First-principles data

Compound; System; Method; Remark; Hf 4f7/2 binding energy (referenced to the vacuum level of the adsorbate-free surface, calibrated to one measured line) [eV]
clean (001)-oriented monoclinic HfO₂ surface; "surface Hf atom (bonded to 4 O, and to 2 Cl of the adsorbate; 0.8 Å below the adsorbate-free surface's top heavy atom) beside intact adsorbed ZrCl4, θ = 0.95 nm⁻²"; PBEsol ΔSCF on r2SCAN+rVV10 geometries; "its lab check passed, but had no case like this; the surface is metastable, as it has a lower form; partly dissociated, with a bond stretched by over 18%; its calibration, in a metal, may not carry over; a bond of the surface opens; less sure for a transition metal in a compound"; 22.04